PBEsol predicts that FeCoB$_2$ [Pmc2$_1$, #26] (under biaxial strain of -2.4% in the (001) plane) has an average DOS within approximately ±0.2 eV of the Fermi level of 0.552 states/eV per atom, a near-E$_F$ spin polarization of -57.67 %, a largest atomic spin magnetic moment of 1.063 μB and a mean in-plane normal stress in the tension-positive convention of -12.16 GPa.
PBE predicts that AuCuSnBi [P2/m, #10] (uniaxially strained by +1.6% along [010]) has an average DOS within approximately ±0.2 eV of the Fermi level of 0.400 states/eV per atom and a strain energy of 0.641 meV atom⁻¹.
RPBE predicts that CdGa$_2$SiO$_6$ [P-6m2, #187] has an average DOS within approximately ±0.2 eV of the Fermi level of 0.056 states/eV per atom.
optB88-vdW gives MnPd$_2$Ni [Pmm2, #25] an average DOS within approximately ±0.2 eV of the Fermi level of 1.143 states/eV per atom, an average electron speed at the Fermi level of 2.343 10⁵ m/s, a near-E$_F$ spin polarization of 0.12 % and a largest atomic spin magnetic moment of 3.491 μB.
SCAN predicts that Au$_3$Mg [Pm-3m, #221] has an average DOS within approximately ±0.2 eV of the Fermi level of 0.310 states/eV per atom, an average electron speed at the Fermi level of 10.51 10⁵ m/s, a G$_{VRH}$ of 23.18 GPa, an isotropic Young's modulus in the Voigt–Reuss–Hill (VRH) scheme of 65.80 GPa, a second-order elastic constant C$_{11}$ of 159.4 GPa and a second-order elastic constant C$_{12}$ of 124.7 GPa.
LDA gives CoAg [Pm-3m, #221] an average DOS within approximately ±0.2 eV of the Fermi level of 1.135 states/eV per atom, a near-E$_F$ spin polarization of -73.34 % and a largest atomic spin magnetic moment of 1.570 μB.
LAK gives MgYAuCd [F-43m, #216] (with the lattice vectors of MgYAuIn) an average DOS within approximately ±0.2 eV of the Fermi level of 0.465 states/eV per atom and an average electron speed at the Fermi level of 6.746 10⁵ m/s.
r2SCAN predicts that θ-Ni$_2$Si has an average DOS within approximately ±0.2 eV of the Fermi level of 0.537 states/eV per atom.